Computed values

1. Ga$_4$Pb$_4$GeS$_{12}$ [No. 114], +3.6% equibiaxial strain in (001), other strain components zero: hybrid DFT (HSE06) (remark: without LO-TO splitting) highest phonon wavenumber at q = 0 (without LO–TO splitting) 388 1/cm
2. H3PSe4 [Cm]: MACE-MPA-0+D3(BJ) (machine-learned potential) (remark: without LO-TO splitting) highest phonon wavenumber at q = 0 (without LO–TO splitting) 2103 1/cm
3. lead(IV) sulfide [No. 14]: r²SCAN+rVV10 (remark: without LO-TO splitting) highest phonon wavenumber at q = 0 (without LO–TO splitting) 494 1/cm
4. RuPu [No. 221]: DFT (r2SCAN) (remark: doubtful; without LO-TO splitting) highest phonon wavenumber at q = 0 (without LO–TO splitting) 129 1/cm
5. C$_8$H$_4$N$_2$Se$_2$ [No. 14]: rVV10 (remark: without LO-TO splitting) highest phonon wavenumber at q = 0 (without LO–TO splitting) 3126 1/cm
6. C$_{34}$H$_{20}$F$_4$O$_2$ [No. 2], under 6 GPa: PET-MAD-S 1.6+D3(BJ) (machine-learned potential) (remark: without LO-TO splitting) highest phonon wavenumber at q = 0 (without LO–TO splitting) 3269 1/cm
7. BiZnBaNa [No. 216]: DFT (PBEsol) (remark: without LO-TO splitting) highest phonon wavenumber at q = 0 (without LO–TO splitting) 125 1/cm
8. Sc$_4$CP$_2$ [No. 139]: DFT (PBEsol) (remark: without LO-TO splitting) highest phonon wavenumber at q = 0 (without LO–TO splitting) 671 1/cm